Calculated properties

r2SCAN predicts that a Ti6Co8Be15(211) slab [Fm-3m] has a surface energy of 2.59 J/m².